crystal & space group & functional & result \\
\hline
trigonal CdZn$_{7}$O$_{8}$ & P3m1 & MS0 & hole effective mass (harmonic mean over directions) 0.451 m0 \\
triclinic InB$_{4}$AsPSb$_{3}$ & P1 & r²SCAN & cell volume per atom 18.1 Å³/atom \\